DFT results

| Crystal | Symmetry | Case | Theory | Mean density of states in a window of roughly ±0.4 eV centred on EF [states/eV per atom] |
|---|---|---|---|---|
| Nb3AsP2 | Cm | substitutional C impurity at the As site (C(As)) (site 1 of 2), with 25% carbon | GGA-PBE | 0.316 |
| CSi4 | C2/m | neutral C antisite on the Si site (C(Si)) (site 2 of 4), cell size N_atoms = 30 | GGA-PBEsol | 0.118 |
| TaVC | P-3m1 | Mo substituting for V, 1 in 8 | GGA-PBE | 0.452 |
| NbSiC2 | P3m1 | N substituting for C (site 2 of 6), 1 in 18 | GGA-PBEsol | 0.408 |